DFT results

[r²SCAN+rVV10] glassy HfO2, reaction Hf-O + H2S → Hf-SH + H-O of one molecule with one Hf-O bond, product structure, from one representative bond of length 2.01 Å between the attacked Hf (bound to 5 O) and the departing O (bound to 3 Hf, at 104° and 137° to the bond) (remark: a learned potential made the glass; other bonds change too; the attacked bond doesn't fully break): d(Hf–O) between the attacked and leaving atoms = 2.10 angstrom, Hf(attacked)–S(molecule) distance = 2.40 angstrom, d(S_molecule–H_transferred) = 4.00 angstrom, internuclear distance r from the migrating H to the leaving-group O = 0.98 angstrom